Calculated properties

Compound, Symmetry, Case, Functional, Remark, Result
"AB-type thermal ALD process for Mo on Mo(111) (A = Mo((CH3)3CN)2(N(CH3)2)2, B = H2O)", -, "doses: 10 Pa for 2 s then 100 Pa for 10 s, with 5 s purges", a mean-field microkinetic model on rev-vdW-DF2 (worse than guessing on published processes), "this model missed its lab check; the model has no sink for the precursor's carbon, so any that stays limits growth; saturation is unsure, as dense layers rebuild the surface; self-limited growth", net Mo loading per cycle at T = 400 °C 4.5 atoms/nm²
Ge dangling bond (backed by two Ge and one Si) with added OH near the interface of SiO2 on relaxed Si0.25Ge0.75(001), -, 0.5 Å from interface 2 on the Si0.25Ge0.75 side, DFT-HSE06, "one site in one model; the site was built around H, so may be tight; a lower structure may be missing; not checked against measurements", "ΔE_pass vs. O2 and H2 molecules, Fermi level at the Si0.25Ge0.75 midgap (exothermic < 0) -3.22 eV; H2O-based passivation reaction energy with 1/2 H2 by-product (negative if exothermic), Fermi energy at mid-gap of Si0.25Ge0.75 -0.61 eV"
beta-gallia, "C2/m, no. 12", "iridium atom occupying a gallium lattice site (IrGa), charge +2, spin 1, on the Ga site with 6 O at a mean 2.00 Å, about Cs symmetry, nucleus: Ir with 6 O at 1.91 to 2.01 Å, part of the defect and with the most spin", DFT-HSE06, "transition-metal guests' couplings missed their lab check; the orbital term is left out, and may be large; the isotropic part lacks core polarization; in a test radical the isotropic part was over 25% off the all-electron value", anisotropic ¹⁹³Ir hyperfine constant b (A∥ = a + 2b) 10.6 MHz
perovskite SrZrO3 with 1 Zr replaced by Ge in a supercell of 8 formula units, -, "P-1 phase, no external stress, a ≤ b ≤ c in pseudocubic notation", PBEsol on r²SCAN+rVV10 geometries, this method missed its lab check, ε∞ along a 4.64; high-frequency dielectric constant along b 4.65; c-axis electronic dielectric constant 4.66
Ir(111) surface with a (2×2) overlayer of O in fcc hollows at 0.25 ML coverage, -, "band of the symmetric Ir-O stretch of OH bonded to two Ir (one mode per cell) at the reacting site after the step RuCp2 → C10H9Ru* + H* (RuCp2 dissociates at a C-H bond of a ring), 1.0 nm² supercell", rev-vdW-DF2, not checked against measurements; the product may have lower forms, infrared intensity per cell for polarization perpendicular to the surface 3.5 km/mol
the gas-phase protolysis SiH3N(CH3)2 + (CH3)2NNH2 → SiH2(N(CH3)2)(NHN(CH3)2) + H2, -, -, transition-state theory with Eckart tunneling on ωB97M-V//ωB97X-D3(BJ), this method missed its lab check on rates, common logarithm of the limiting high-pressure reaction probability per collision at 100 °C -26.0; common logarithm of the limiting high-pressure reaction probability per collision at 200 °C -22.1; common logarithm of the limiting high-pressure reaction probability per collision at 300 °C -19.5; common logarithm of the limiting high-pressure reaction probability per collision at 400 °C -17.7
HfZrO4, P21, "Ta on Zr's site, an ordered alloy", DD-RSH-CAM, this method missed its lab check, lowest stable defect charge state -3 e
a-In2O3, -, "one H2O molecule, most stable site in a single supercell, center 1.82 Å from the nearest unperturbed host atom, shortest guest–host distance d(H–O) = 1.30 Å", PBE0-D3(BJ) on r²SCAN+rVV10 geometries, "not checked against measurements; a learned potential made the glass; for the intact gas, which may also react with the glass; a lower site may be missing", "E_sol (vs. free gas, < 0 if bound) -0.15 eV"
clean alpha-Al2O3 (1-102), -, "ordered monolayer of the alcohol C10H5F17O (R-OH → RO* + H*, R = 1H,1H,2H,2H-perfluorodecyl, H* on a surface anion), molecules packed at 2.05 per nm², 1 to a cell", BEEF-vdW on rev-vdW-DF2 geometries, this kind of calculation missed its lab check; such changes were mostly too negative, "ΔΦ (vacuum level shift, no band bending) -0.82 eV"
pristine (10-10)-oriented slab of wurtzite-phase ZnO, -, "C atom (in C4H10AlO; bonded to H, O and 2 C) of the adsorbed product of the step AlMe2(OiPr) → AlMe(OiPr)* + Me*, surface coverage 0.75 nm⁻²", r²SCAN ΔSCF on r²SCAN+rVV10 geometries, not checked against measurements; the product may have lower forms, "C 1s core-level shift with respect to C bound to H, O and 2 C in gas-phase dimethylaluminum isopropoxide -0.28 eV; initial-state part of the C 1s shift (relative to C bonded to H, O and 2 C in gaseous AlMe2(OiPr)) 0.81 eV; ΔBE_fs(C 1s) relative to C bonded to H, O and 2 C in gas-phase AlMe2(OiPr) -1.09 eV"
an antiparallel bilayer of MgBr2 on ZrSe2 in AbC AcB stacking, -, "sites lettered from the bottom, anions in capitals, strained to a common lattice", HSE06 on r²SCAN+rVV10 geometries, not checked against measurements, computed Eg 1.24 eV
the gas-phase ligand exchange NbH3Cl2 + AlH3 → NbH4Cl + AlH2Cl, -, -, ωB97X-D3(BJ), -, molar reaction entropy ΔrS at T = 298 K and p = 1 bar 22.1 J/(mol K); ΔZPE of reaction 0.0 kJ mol⁻¹